First-principles data

Compound, Symmetry, Case, Method, Remark, Result
rearranged amorphous Si₃N₄ with NH₂ and NH groups, -, "one impact of a neutral 50 eV Ar atom, tilted 75° from normal incidence, impact parameter 0.93 Å relative to H 0.8 Å under the top and 1.55 Å relative to N 1.4 Å under the top, 0 K, at the instant of greatest force acting on the projectile", r2SCAN+rVV10 on r2SCAN geometries, "not checked against measurements; one trajectory, not a mean; a learned potential made the glass", PE vs. resting slab + distant projectile 5.37 eV
gaseous RhF4, -, name: rhodium tetrafluoride, binary-encounter-Bethe (BEB) theory on G0W0 levels//ωB97X-D3(BJ), not checked against measurements, total electron-impact ionization cross section at the peak 9.35 Å²; electron energy at the peak of the ionisation cross section 114 eV
interstitial Co in amorphous ZnSnO₃, -, "charge q = +2, average of all cells", DD-PBE0 on r2SCAN geometries, not checked against measurements; a learned potential made the glass; charge or spin leaves the guest in some cells; an electronic state is unsure, diffusion barrier for 10 Å of travel starting at the global-minimum site 1.79 eV
polar orthorhombic (Pca21) HfO2 with Al on 6.25% of the cation sites and Ta on 6.25% of the cation sites, -, "(001) film at 0% biaxial strain, one quasi-random Hf28Al2Ta2O64 cell, uniform polarization reversal with the polar and spacer layers swapping roles", GGA-PBEsol, not checked against measurements, "ferroelectric switching barrier 41.3 meV per formula unit; energy of the switched state relative to the initial state, with the dopant sites unchanged 8.6 meV per formula unit; spontaneous polarisation along c, taken as half the switched charge 49.5 μC/cm²"
low-density non-crystalline InGaZnO₄ (mass density 5.53 g/cm³), -, "O atom (neighbours Ga at 1.88 Å (which has 4 O), In at 2.04 Å (4 O), In at 2.07 Å (5 O); 2.35 Å from the defect) at an O vacancy (charge +2; the missing O was bonded to 2 In and 1 Ga; nearest metals In at 2.1 Å, In at 2.5 Å, Ga at 2.6 Å, Ga at 3.2 Å and Zn at 3.6 Å)", r2SCAN with a full core hole, such values missed their lab check; a learned potential made the glass; includes a lasting rearrangement of the glass, shift in the O K-edge absorption threshold with respect to the same atom without the defect 0.22 eV; centre-of-gravity shift of the O K-edge absorption spectrum with respect to the same atom in the defect-free cell 0.08 eV
"silicon-rich a-SiN:H ([H] = 13 at.%, cell composition Si₅₂N₅₆H₁₆)", -, "reaction Si-H + NH3 → Si-NH2 + H2 of one molecule with one Si-H bond, at one 1.48 Å bond picked as typical, with the attacked Si bonded to H at 1.48, N at 1.75, N at 1.77 and Si at 2.41 Å, and the leaving H to 1 Si, at the transition state", r2SCAN+rVV10, the glass is a bond-switching model, Bader atomic charge Q of the attacked silicon centre 2.22 e; Bader charge of the leaving hydrogen -0.50 e; net Bader charge on the reacting molecule's N -1.51 e; AIM charge on the hydrogen atom being transferred 0.37 e
Si₃H₈* → SiH₃SiHSiH₃* + H* on Ru/Si-terminated CsCl-type RuSi(110) with 12.3 O/nm² preadsorbed, -, simulation cell of 0.97 nm² in the surface plane, harmonic transition-state theory on RPBE//rev-vdW-DF2, "the surface itself rearranges; the layer rearranges into a lower form than its reference; an adsorbed state may be short-lived; it may split as it lands; the layer has a lower arrangement that the search missed; the barrier may be too high, as the path starts above the reactants' lowest state; counts from the reactant's rearranged layer; the top may be too high, as its layer is in a higher form than the reactant's; the search may have missed a lower arrangement of the layer; may include a further rebuilding of the surface; a lower path, on which other bonds change too, may exist; the reactant is unbound in this method, so this means little", log10 of the forward rate constant in s⁻¹ at 200 °C 2.2; log10 of the forward rate constant in s⁻¹ at 300 °C 3.8; log10 of the forward rate constant in s⁻¹ at 400 °C 5.0
the reaction Si2H6* → SiH3SiH2* + H* on Si-terminated NbSi2(10-12) precovered with 13.7 Si per nm², -, 1.53 nm² cell, r2SCAN+rVV10//rev-vdW-DF2, the same calculation in rev-vdW-DF2 missed its lab check on clean surfaces' barriers; the layer has a lower arrangement that the search missed; it binds differently on the clean surface, "ΔEa,app (covered − clean), with gas-phase reference states 1.14 eV"
amorphous phase of In-Ga-Zn-O with 4:2:3 cation stoichiometry, -, O atom (of those within 4 Å) whose 1s level changes most at an O vacancy (charge +2), r2SCAN with half a core hole, such values missed their lab check; a learned potential made the glass; some sites aren't minima in HSE06; some sites include a lasting rearrangement of the glass, "centre of gravity of the oxygen K-edge absorption spectrum over 528–548 eV, with 1 eV broadening and calibration to the measured peak of ZnO, averaged across the 3 sites with 3 In as bonded neighbours 538.16 eV; centre of gravity of the oxygen K-edge absorption spectrum in the range 528–548 eV (broadened by 1 eV, calibrated to the experimental ZnO peak), mean for the 3 sites with 3 In and 1 Zn nearest neighbours 538.18 eV; mean shift of the O K-edge absorption onset relative to the same atom in the defect-free structure (24 sites) -0.06 eV; lowest value over 24 sites of the oxygen K-edge X-ray absorption onset shift, referenced to the same atom without the defect -1.65 eV; shift in the O K-edge onset energy relative to the same atom in the defect-free structure, highest value among 24 sites 0.92 eV; 1σ spread in the O K-edge onset shift across 24 sites 0.61 eV"
baddeleyite (O₂Zr), -, "Hf(Zr)–Ti(Zr) pair, charge -2, spin 1, about C1 symmetry, nucleus: O with 2 Zr at 1.98 to 2.08 Å and 1 Ti at 2.15 Å, 2.15 Å from the atom with the most spin", PBEsol on HSE06 geometries, -, a_iso(¹⁷O) 2.18 MHz; A_dip(¹⁷O) (A∥ = A_iso + 2A_dip) 0.38 MHz; ¹⁷O quadrupole coupling constant 0.33 MHz; site spin magnetisation (Voronoi-cell integration) 0.016 electrons
HfO2, Pca21, "Ta on Hf's site, charge -1, spin 1, about C1 symmetry, nucleus: O with 2 Hf at 2.08 Å and 1 Ta at 2.12 Å, 2.12 Å from the atom with the most spin", PBEsol on HSE06 geometries, the electron may be partly the host's own, a_iso(¹⁷O) 3.76 MHz; A_dip(¹⁷O) (A∥ = A_iso + 2A_dip) 0.97 MHz; ¹⁷O quadrupole coupling constant 1.88 MHz; site spin magnetisation (Voronoi-cell integration) 0.065 electrons
(101̄4) MnCl₂ surface, -, "top Mn atom (originally bonded to 5 Cl) carrying 1 N2H4, lateral cell area of 1.58 nm²", r2SCAN+rVV10, -, "QTAIM charge of the Mn atom 1.42 e; total Bader charge of the ligands 0.09 e; Δz(Mn), outward positive 0.24 Å; shortest Mn–surface bond length 2.47 Å; remaining surface coordination of the Mn atom, ligands excluded 5"
CH₃C(CH₃)NCHCH(ads) → CH₃CCH₃(ads) + CHCHN(ads) on NiAl(100) with Al termination, -, -, RPBE//rev-vdW-DF2, -, activation energy from the adsorbed reactant 1.02 eV
Ga replacing Si near the interface of SiO₂ on the polar GaN surfaces, -, "a-SiO₂/GaN(0001̄) N-face, interface 2, 2.0 Å into the a-SiO₂, site bonded to 1 N and 3 O", HSE, one site in one model; involves a charge at which the stack's own anions bond to each other; this method missed its lab check, "(+1/0) charge transition level above the VBM of GaN 0.44 eV; trap depth below the GaN conduction band edge, +1/0 transition 2.77 eV; defect level (+1/0) above EV of a-SiO₂ 1.48 eV; E_CBM(a-SiO₂) − ε(+1/0) 5.99 eV"
"Si(100)-(2×1) with every dimer capped by one OH and one H, the OH groups aligned on one side of the row", -, "N atom (in a molecule with no bond to the surface; bonded to 2 H and N; accepting an H bond from O; one of 2 alike) of intact adsorbed N2H4, surface coverage 0.85 nm⁻²", PBEsol ΔSCF on r2SCAN+rVV10 geometries, "not checked against measurements; the surface is metastable, as it has a lower form", chemical shift ΔEb of the nitrogen 1s binding energy relative to nitrogen bonded to 2 hydrogen atoms and to nitrogen in N₂H₄ vapour -0.43 eV
crystalline InGaZnO₄ (R3m) containing 7.7×10²⁰ cm⁻³ of substitutional W on 6.25% of the Ga positions, -, "Ga–Zn layer-segregated crystal, periodically repeated neutral dopant, fixed undoped r2SCAN cell, 3m-symmetric site, no spin–orbit coupling", r²SCAN, "not checked against measurements; another form is close in energy, and other methods may prefer it", "EF − EC (rigid-band approximation, undoped host at the same electron concentration) 1.000 eV; g(EF) of the undoped host in the rigid-band model at equal electron concentration 1.5e+21 per eV per cm³"
AlF(CH₃CH(CH₂)CH₃)3 adsorbed on the mixed Al–Ru termination of RuAl(110), -, -, rev-vdW-DF2, -, net atoms-in-molecules (AIM) charge of the adsorbate -0.77 e; ΔΦ upon adsorption (1 adsorbate per 1.77 nm²) -0.28 eV; maximum harmonic vibrational wavenumber of the adsorbate 3014 1/cm
FE Hf₀.₅Zr₀.₅O₂(111) (Pca2_1) between (111)-oriented iridium plates with no voltage across them, -, "6 cation planes thick, ordered alloy, fcc Ir strained to fit the film, abrupt single-domain model, polarization counted from cubic fluorite, polarized from bottom to top, with one O vacancy just under cation plane 3 from the bottom (by its place in the cubic fluorite), on a site that is fourfold in the bulk, one per 45 Å², neutral cell, planes counted from the interface that the polarization points away from", r2SCAN+rVV10, not checked against measurements, out-of-plane polar cation–anion displacement in cation layer 1 -0.10 Å; out-of-plane polar cation–anion displacement in cation layer 2 -0.07 Å; out-of-plane polar cation–anion displacement in cation layer 3 0.21 Å; out-of-plane polar cation–anion displacement in cation layer 4 0.22 Å; out-of-plane polar cation–anion displacement in cation layer 5 0.23 Å; out-of-plane polar cation–anion displacement in cation layer 6 0.30 Å
silicon solute at the Σ11[11̄0](332) symmetrical tilt grain boundary in face-centered cubic aluminum, -, "most open Al substitutional site, solute coverage 1/1.12 nm⁻²", r²SCAN, this method missed its lab check, impurity segregation energy with respect to the substitutional position in bulk Al (negative = attractive) 0.00 eV
charge-compensated Al/Ti co-doped polar orthorhombic Hf₀.₅Zr₀.₅O₂ (Pca2_1) with Al on 6.25% and Ti on 3.12% of cation sites and vacancies on 1.56% of O sites, -, "stress-free, one SQS (Zr₁₅Hf₁₄Al₂TiO₆₃), homogeneous switching, polar layers become spacers and spacers become polar", GGA-PBEsol, the same calculation in r2SCAN+rVV10 missed its lab check; real films switch at far lower fields, "forward intrinsic coercive field (maximum-slope estimate from the switching path) 7.7 MV/cm; Ec (intrinsic, max. path slope, backward) 6.2 MV/cm"
amorphous In-Ga mixed oxide with a molar In-to-Ga ratio of 1:5, -, "O atom (bonded to 3 Ga; 3.78 Å from the defect) at an O vacancy holding two H (charge +2; as one H on metal and a hydroxyl; the missing O was bonded to 3 Ga; nearest metals Ga at 1.9 Å, Ga at 2.2 Å, Ga at 2.3 Å, In at 3.5 Å and Ga at 3.7 Å)", r²SCAN, such values missed their lab check; a learned potential made the glass, ¹⁷O quadrupolar coupling constant C_Q 6.06 MHz; ηQ 0.24
reaction Cu(hfac)(vtms)(g) + 1/2 N2H4(g) → Cu(s) + Hhfac(g) + vtms(g) + 1/2 NHNH(g), -, "Hhfac: hexafluoroacetylacetone (enol), hfac: hexafluoroacetylacetonate, vtms: vinyltrimethylsilane, SiC5H12", rev-vdW-DF2, "this method missed its lab check, putting depositions too far uphill", "ΔE_elec of reaction 0.64 eV; reaction free energy ΔG(T = 200 °C, pi = 1 bar for each gas) -0.32 eV; reaction free energy ΔG(T = 300 °C, pi = 1 bar for each gas) -0.50 eV; reaction free energy ΔG(T = 400 °C, pi = 1 bar for each gas) -0.67 eV"
gaseous RuI2(CO)3, -, name: tricarbonyldiiodoruthenium, binary-encounter-Bethe (BEB) theory on G0W0 levels//ωB97X-D3(BJ), not checked against measurements, total cross section for ionization by electron impact at 10 eV 0.714 Å²; total cross section for ionization by electron impact at 12 eV 2.90 Å²; total cross section for ionization by electron impact at 15 eV 6.46 Å²; total cross section for ionization by electron impact at 20 eV 11.5 Å²; total cross section for ionization by electron impact at 30 eV 18.8 Å²; total cross section for ionization by electron impact at 50 eV 24.1 Å²
a-As₂Se₃, -, "reaction As-Se + H2 → As-H + H-Se of one molecule with one As-Se bond, one typical bond, r = 2.45 Å, θ(As–Se–As) = 85°, nearest neighbors of attacked As: 3 Se, of leaving Se: 2 As", r2SCAN+rVV10, "barely checked against measurements; a learned potential made the glass; probably about 0.2 eV too low, to judge by coupled cluster on molecules", E(TS) − E(free molecule) − E(empty glass) 1.54 eV; Ea (from the molecule's lowest state next to the bond) 1.03 eV
cassiterite (O₂Sn), -, "In(Sn)–In(Sn) pair, charge 0, spin 1, about Cs symmetry, nucleus: Sn with 6 O at 2.01 to 2.16 Å, 5.13 Å from the atom with the most spin", HSE, the isotropic part lacks core polarization, smallest-magnitude ¹¹⁹Sn A-tensor principal component 56.6 MHz; principal ¹¹⁹Sn hyperfine coupling constant of intermediate magnitude 60.2 MHz; principal ¹¹⁹Sn hyperfine coupling constant of largest magnitude 67.2 MHz
the aqueous cleavage of the Si-O bond of SiF3-OSiH3 (a cluster model of SiO2) by HF2⁻, -, "no further explicit waters, etchant at 1 mol/L, associative path", ωB97M-V/C-PCM//B3LYP-D4, this method missed its lab check; with so few waters the barrier may be far off, Δ‡G at 25 °C (greatest increase from the reactants or any preceding local minimum) 62.4 kJ mol⁻¹; common logarithm of the transition-state theory (TST) rate per bond per second in 1 molar etchant at 25 °C 1.9
"dimerized diamond(100)-(2×1) surface with a full monolayer of F, one per dimer atom", -, "etch step (*C)2CF2 + H(g) → (*C)CHF2 + *C• (H• breaking the C-C back bond; once the site has reacted with 1 F2), lateral cell area of 1.01 nm²", rev-vdW-DF2//r2SCAN+rVV10, not checked against measurements, "adsorption energy of the unreacted molecule (negative = exothermic) -0.05 eV; reaction energy from the separated reactants to the product -2.05 eV; product energy relative to the isolated reactants, at the most favourable site found -2.70 eV"
rhombohedral AlLaO₃, R3̄c, "N(O)–V(O) pair, charge +3, atom: O with 1 N at 1.64 Å, 1 Al at 1.84 Å and 3 La at 2.43 to 3.23 Å, 1.6 Å from the defect", PBEsol ΔSCF on r2SCAN geometries, such values missed their lab check, O 1s binding energy shift with respect to the pristine bulk 2.16 eV
bare (101̄0) face of AlN, -, "surface Al atom (bonded to 4 N; 0.1 Å above the adsorbate-free surface's top heavy atom) beside reacted F2 (split into 2 × F (on Al)), surface coverage 1.08 nm⁻²", r2SCAN ΔSCF on r2SCAN+rVV10 geometries, "its lab check passed, but had no case like this; other products may be lower", XPS chemical shift of Al 2p3/2 from the substrate component 0.81 eV; initial-state component of the Al 2p3/2 binding energy shift with respect to the substrate line 0.59 eV; final-state term of ΔEB(Al 2p3/2) relative to the substrate peak 0.22 eV
(V_O + F) complex near the interface of Al-doped HfO₂/SiO₂ on Si(001), -, "0.5 Å into the amorphous SiO2 from interface 2, the first interface of SiO2 with HfO2", r²SCAN, one site in one model; shallow levels aren't counted; the passivant doesn't stay bonded at the defect; includes a wider rearrangement of the stack, preferred charge state for a Fermi level at the Si valence-band edge 1 e; stable charge state at the Si CBM -1 e
"hydrogen interstitial defect in a-In-W-O, In/W = 5/1", -, site average, DD-PBE0, a learned potential made the glass; not checked against measurements; in r2SCAN it would probably ionise first at some sites, "ΔE‡ of the lowest-barrier hop from H on metal to hydroxyl, defect charge -1 1.02 eV; minimum single-hop migration barrier of H among metal sites, q = -1 0.65 eV"
wz-Zn₀.₆₇Mg₀.₃₃O alloyed with Se at an anion fraction of 4.17%, -, "zero external stress, single Zn₃₂Mg₁₆O₄₆Se₂ SQS cell, concerted ferroelectric switching via layered hexagonal geometry", HSE06 on r2SCAN+rVV10 geometries, not checked against measurements, ferroelectric switching barrier 98.6 meV per formula unit